DFT results

With DFT (PBEsol), we obtain for Be2LaScO5 in Cc an average distance between Sc and its 6 nearest neighbours of 2.155 Å.
Calculations on Sc2TiN3 in Immm, orthorhombic with DFT (PBE) yield an average distance between Sc and its 6 nearest neighbours of 2.227 Å.
With DFT (PBE), we obtain for Sc2GaAl3N6 in C2/m, monoclinic an average distance between Sc and its 6 nearest neighbours of 2.202 Å and an average distance between Ga and its 6 nearest neighbours of 2.161 Å.
With DFT (PBE), we obtain for ordered ScSbSe1.5Te1.5 in Pm, monoclinic an average distance between Sc and its 6 nearest neighbours of 2.869 Å.
With DFT (PBEsol), we obtain for thortveitite (scandium disilicate) an average distance between Sc and its 6 nearest neighbours of 2.117 Å.
Calculations on CuScW2O8 in C2/c with DFT (PBEsol) yield an average distance between Sc and its 6 nearest neighbours of 2.105 Å.
Calculations on Y3ScGaInN6 in Cm, monoclinic with DFT (PBEsol) yield an average distance between Sc and its 6 nearest neighbours of 2.287 Å and an average distance between Ga and its 6 nearest neighbours of 2.246 Å.
Calculations on ScAl5In2N8 in P2/m with DFT (PBEsol) yield an average distance between Sc and its 6 nearest neighbours of 2.177 Å and an average distance between Al and its 6 nearest neighbours of 2.078 Å.
Calculations on ordered YSc1.5In0.5AlN4 in Pm, monoclinic with DFT (PBEsol) yield an average distance between Sc and its 6 nearest neighbours of 2.246 Å and an average distance between In and its 6 nearest neighbours of 2.310 Å.
With DFT (PBE), we obtain for ScGaO3 in C2/m, monoclinic an average distance between Sc and its 6 nearest neighbours of 2.138 Å.
Calculations on LuSc2TaO7 in C2221 with DFT (PBEsol) yield an average distance between Sc and its 6 nearest neighbours of 2.165 Å.
With DFT (PBE), we obtain for Y2ScSb3 in Immm, orthorhombic an average distance between Sc and its 6 nearest neighbours of 3.004 Å.